Calculated properties

crystal; symmetry; system; theory; remark; result
a-Al2O3 slab with 7.2 surface OH per nm²; -; "MoF6 adsorbed on a full inhibitor layer of bis(dimethylamino)dimethylsilane (bound by SiMe2(NMe2)2 + H* → SiC4H12N* + C2H7N; 1.8 per nm²), less one molecule per cell,, lateral cell area: 1.11 nm²"; rev-vdW-DF2//r2SCAN+rVV10; "not checked against measurements; includes a rearrangement of the surface; one patch of a glass that a learned potential made; the slab has a lower form"; molecular adsorption energy (negative if bound) -0.85 eV
SiH2I2 adsorbate on a clean bixbyite Y2O3(111) slab; -; molecular adsorption, coverage 0.52 nm⁻²; r2SCAN+rVV10; at best metastable, as a reacted form is lower in r2SCAN+rVV10; "min. d(I–Y), adsorbate I to surface Y 3.56 Å; largest change in I-Si bond length on adsorption 0.029 Å; largest change in Si-H bond length on adsorption 0.011 Å"
low-density amorphous structure of InGaZnO4 at 5.53 grams per cubic centimetre; -; "O atom (bonded to 2 Ga and 1 Zn; 2.57 Å from the defect) at an O vacancy holding two H (charge 0; as two H on metals; the missing O was bonded to 1 In, 1 Ga and 1 Zn; nearest metals Zn at 2.6 Å, In at 2.6 Å, Ga at 2.7 Å, Zn at 2.9 Å and Zn at 3.2 Å)"; LAK on r2SCAN geometries; "such values missed their lab check; a learned potential made the glass"; nuclear quadrupole coupling constant C_Q of ¹⁷O 4.96 MHz
anatase (TiO2); -; Al_Ti defect, charge 0, spin 1/2, about Cs symmetry, nucleus: O with 3 Ti at 1.92 to 2.00 Å, 2.72 Å from the atom with the most spin, mean of 2 alike; r2SCAN on HSE06 geometries; "a lower, rearranged state exists; in a test radical the isotropic part was over 25% off the all-electron value"; "¹⁷O A_iso -10.7 MHz; anisotropic ¹⁷O hyperfine coupling constant b (A∥ = a + 2b) -7.90 MHz"
CO overlayer on HfN(100) with both Hf and N exposed; -; simulation cell of 1.03 nm² in the surface plane; RPBE//rev-vdW-DF2; "not checked against measurements; the surface itself rearranges; at best metastable in rev-vdW-DF2; a forced packing, past saturation; the program warned about an electronic state"; mean adsorption energy per adsorbate at 15.6 per nm² (negative values mean binding) 0.02 eV
a-Ga-Zn-O (cation ratio Ga:Zn = 1:5); -; Zn atom (bonded to 4 O at 1.91 to 2.02 Å) (the 3rd highest in coupling of 3 such), non-defective cell, melt-quench realization 1; r2SCAN with semicore states; "such values missed their lab check; a learned potential made the glass"; ⁶⁷Zn quadrupole coupling constant (C_Q) -18.8 MHz
gaseous GaCl2(OSiMe3)⁺; -; doublet, cation of: dichloro(trimethylsiloxo)gallium; ωB97X-D3(BJ); -; Hirshfeld spin population on the trimethylsiloxo ligand 1
Sigma 3 (55-7)/(-1-13)[1-10] asymmetrical tilt GB in MgO with the NaCl structure; -; -; DFT-PBEsol; not checked against measurements; work of separation 2.36 J m-2
amorphous Si3N4 with 4.3 NH2 and 4.3 NH per nm²; -; "reaction RuO4 → RuO4* (in which the surface's Si-N bond parts) at a full inhibitor layer of benzotriazole (bound by benzotriazole + NH2* → C6H4N3* + NH3; 3.4 per nm²), less one molecule per cell,, 1.16 nm² cell, gas at 10 Pa"; transition-state theory on HSE06-D3(BJ)//r2SCAN+rVV10; "not checked against measurements; from a constrained structure, not a true saddle; its edge-sharing tetrahedra may be unusually reactive; one patch of a glass that a learned potential made; the slab has a lower form; with estimated vibrations"; common logarithm of the forward reaction rate coefficient (per second, from the adsorbed state) at 250 °C -25.9
gaseous PtOCl⁻; -; triplet, anion of: chlorooxoplatinum; ωB97M-V//ωB97X-D3(BJ); the singlet is spin-contaminated, so the true gap is probably about twice this; ΔE_elec(singlet − triplet) 0.35 eV
reaction 4 Mo(s) + N2H4(g) → 2 Mo2N(s) + 2 H2(g); -; -; rev-vdW-DF2; not checked against measurements; "electronic contribution to the reaction energy -2.49 eV; reaction free energy at 200 °C with each gas at 1 bar -3.43 eV; reaction free energy at 300 °C with each gas at 1 bar -3.52 eV; reaction free energy at 400 °C with each gas at 1 bar -3.62 eV"
N vacancy with added O near the interface of SiO2 on the polar faces of GaN; -; 1.3 Å inside GaN from interface 1, SiO2/GaN on the (0001) Ga face; HISS; "one site in one model; the defect moves or rebonds away from this site; includes a wider rearrangement of the stack; not checked against measurements"; "E_bind of O (isolated-atom reference, positive = stable against loss of the atom), same charge 0 with and without the atom 7.14 eV; E_bind of O (isolated-atom reference, positive = stable against loss of the atom), same charge -1 with and without the atom 7.14 eV; E_bind(O) (isolated-atom reference, exothermic positive, EF = E_CBM of GaN) 7.14 eV"
L12 ZrIr3; Pm-3m; -; PBEsol + Boltzmann transport; the same calculation in r2SCAN missed its lab check; "electron mean free path λ at 295 K, from the ρλ product and the phonon-limited resistivity 8.03 nm; current-weighted electron mean free path at 295 K 10.6 nm"
amorphous mixed oxide of indium, gallium and zinc in the atomic proportions 1:3:2; -; O atom (bonded to 2 Ga and 1 Zn at 1.81 to 2.04 Å), non-defective cell, melt-quench realization 5; HSE06 on r2SCAN geometries; "such values missed their lab check; a learned potential made the glass"; nuclear quadrupole coupling constant C_Q of ¹⁷O -5.05 MHz
WSi2; I4/mmm; C11b structure, in tension along [110], other stresses relaxed; RPBE; -; "true stress at 1% tensile strain 4.20 GPa; true stress at 2.5% tensile strain 9.97 GPa; true stress at 5% tensile strain 18.1 GPa; true stress at 7.5% tensile strain 24.5 GPa; true stress at 10% tensile strain 29.5 GPa"
overall reaction RhCl(CO)2(g) + (1/3) Al(CH3)3(g) → Rh(s) + (1/3) AlCl3(g) + (1/2) C2H6(g) + 2 CO(g); -; -; ωB97M-V with measured sublimation enthalpies; this method missed its lab check; ΔH(298 K) of reaction -2.03 eV